Relaxed structures from a DFT study of the etch step Cl2(g) → 2 Cl (each on 1 Si) (Cl2 breaking its Cl-Cl bond) on bare 4H-SiC(11-20)

They can include metastable forms and reference structures, such as a clean host or a free molecule. Learned potentials proposed many of the starting structures, and made any amorphous part.

A slab (C56Cl2Si56, net moment 2 μB), relaxed in r2SCAN+rVV10 with the first 48 atoms held:
114
Lattice="10.6518 0 0 0 10.0683 0 0 0 27.5" pbc="T T F"
C 5.323 3.176 6
C 10.648 3.176 6
C 0.009 8.21 6
C 5.334 8.21 6
C 3.58 0.685 6.093
C 8.906 0.686 6.093
C 1.751 5.72 6.093
C 7.077 5.72 6.093
Si 0.177 4.915 6.233
Si 5.503 4.915 6.233
Si 5.154 9.95 6.233
Si 10.48 9.95 6.233
Si 3.742 2.418 6.278
Si 9.068 2.418 6.278
Si 1.589 7.452 6.278
Si 6.915 7.453 6.278
Si 2.654 0.008 7.532
Si 7.98 0.009 7.532
C 0.896 0.635 7.545
C 6.222 0.635 7.545
Si 0.884 2.519 7.497
Si 6.21 2.519 7.497
Si 2.677 5.043 7.533
Si 8.003 5.043 7.533
C 4.435 5.669 7.545
C 9.761 5.669 7.545
Si 4.447 7.553 7.497
Si 9.773 7.553 7.497
C 2.646 3.164 7.559
C 7.971 3.164 7.559
C 2.685 8.198 7.559
C 8.011 8.198 7.559
C 3.536 0.614 9.109
C 8.862 0.615 9.109
Si 3.553 2.506 9.117
Si 8.879 2.507 9.117
C 0.009 3.133 9.095
C 5.335 3.133 9.095
Si 0.018 5.021 9.114
Si 5.344 5.021 9.114
C 1.795 5.648 9.109
C 7.121 5.649 9.109
Si 1.778 7.54 9.117
Si 7.104 7.542 9.118
C 5.322 8.167 9.095
C 10.648 8.167 9.095
Si 5.313 10.055 9.114
Si 10.639 10.055 9.114
C 0.887 0.615 10.643
Si 0.883 2.509 10.643
Si 6.209 2.506 10.644
C 2.66 3.143 10.643
C 7.984 3.142 10.647
Si 2.666 5.027 10.641
Si 7.996 5.028 10.642
C 4.444 5.653 10.641
C 9.769 5.651 10.645
Si 9.771 7.548 10.644
Si 4.451 7.55 10.64
C 2.673 8.178 10.643
Si 2.667 10.066 10.646
Si 7.985 10.061 10.646
C 6.21 0.615 10.651
C 7.995 8.173 10.655
Si 5.325 0.003 12.211
C 3.546 0.616 12.174
C 8.858 0.603 12.183
Si 3.552 2.503 12.173
Si 8.877 2.491 12.172
C 0.002 3.13 12.19
C 5.335 3.13 12.196
Si 0.015 5.017 12.172
Si 5.342 5.015 12.161
C 1.787 5.649 12.17
C 7.113 5.653 12.182
Si 1.774 7.542 12.167
Si 7.115 7.551 12.208
C 5.341 8.181 12.178
C 10.645 8.165 12.19
Si 10.639 10.055 12.175
Si 2.673 0.014 13.75
C 0.913 0.636 13.727
C 7.972 3.149 13.734
C 2.638 3.167 13.717
Si 2.662 5.041 13.739
Si 8.017 5.012 13.714
C 4.413 5.693 13.71
Si 4.45 7.569 13.723
C 2.699 8.2 13.714
Si 7.973 0 13.774
C 6.21 0.614 13.781
Si 0.883 2.517 13.784
Si 6.211 2.495 13.797
C 9.761 5.667 13.751
Si 9.775 7.557 13.795
C 8 8.18 13.774
Si 3.68 2.404 15.039
Si 9.084 2.413 15.013
Si 5.419 4.89 14.999
Si 1.606 7.455 14.991
Si 10.512 9.954 15.044
Si 0.192 4.915 15.057
C 7.001 5.701 15.094
C 5.417 8.262 15.139
C 3.57 0.675 15.181
C 8.946 0.689 15.17
C 1.765 5.723 15.188
Si 5.249 0.018 15.349
C 0.007 3.182 15.287
C 5.273 3.179 15.251
Si 7.088 7.522 15.299
C 0.043 8.217 15.259
Cl 6.077 0.573 17.145
Cl 7.946 7.793 17.134
